DFT results

Crystal; Space group; System; Method; Remark; Surface energy [J/m²]
orthorhombic ordered W0.5Mo0.5; Cmmm, No. 65; (010)-oriented surface; r²SCAN; -; 3.27
orthorhombic hafnium oxide; Pbcn, No. 60; (111)-oriented surface; r²SCAN; -; 1.46
tetragonal La2MoO6; I4_1/acd, No. 142; (114)-oriented surface; r²SCAN; -; 0.70
hexagonal P3Sc7; P6_3mc, No. 186; (21-31)-oriented surface; r2SCAN+rVV10; -; 1.54
InMoO3; P-1; (011) surface; r2SCAN+U; -; 0.76
cubic Fe13Ge3; Pm-3m, No. 221; (310)-oriented surface; r²SCAN; -; 2.03
Al4SbAs3; P-43m; (100) surface; r2SCAN+rVV10; -; 1.20
P2Se5; P21/c; (120) surface; r2SCAN+rVV10; -; 0.19
PrAgAl2; R-3m; (11-23) surface; r²SCAN; -; 1.25
monoclinic GePd5; C2/m, No. 12; (001)-oriented surface; r2SCAN+rVV10; -; 1.85
tetragonal Ga2GeTe; I-42d, No. 122; (211)-oriented surface; GGA-PBEsol; -; 0.61
orthorhombic NbSiZr; Pnma, No. 62; (001)-oriented surface; r²SCAN; -; 2.37
monoclinic Cs2Cu4Gd4S9; C2/m, No. 12; (101)-oriented surface; r²SCAN; -; 0.51
RbZn4P3; P4/mmm; (001) surface; r2SCAN+rVV10; may be polar; 0.96
orthorhombic Cu2O3Si; Cmc2_1, No. 36; (100)-oriented surface; r²SCAN; -; 0.56
orthorhombic Mg3Se2Te; Cmc2_1, No. 36; (310)-oriented surface; r2SCAN+rVV10; -; 0.53
cubic ordered InAs0.875P0.125; F-43m, No. 216; (331)-oriented surface; r2SCAN+rVV10; -; 0.87
TmMn6Si6; P6/mmm; (10-10) surface; r²SCAN; -; 1.80
SrCuScTe3; Cmcm; (010) surface; r²SCAN; -; 0.45
orthorhombic Ag2HgS2Se2Si; Pmn2_1, No. 31; (230)-oriented surface; r²SCAN; perhaps lowered by a distortion; 0.21
cubic Co3NZn; Pm-3m, No. 221; (310)-oriented surface; r²SCAN; -; 1.91
MgBe2Te3; Cc; (101) surface; r²SCAN; -; 0.37
orthorhombic cadmium selenite; Pnma, No. 62; (001)-oriented surface; r2SCAN+rVV10; -; 0.54
rhombohedral Co9Sc2Th; R-3m, No. 166; (11-26)-oriented surface; r²SCAN; -; 1.97